Computed values

| formula | system | method | remark | I_IR per cell (E ⊥ surface) [km/mol] |
|---|---|---|---|---|
| α-cristobalite SiO2(101) with 4.9 single silanols per nm² | band of the O-H stretch of hydrogen-bonded OH bonded to Si (one mode per cell) at the reacting site before the step O-Hf(C5H5)2Cl* + H2O → O-Hf(C5H5)2(OH)* + HCl (earlier: HfCp2Cl2 binds at O-H and loses Cl as HCl), 1.6 nm² cell | r²SCAN+rVV10 | not checked against measurements | 160 |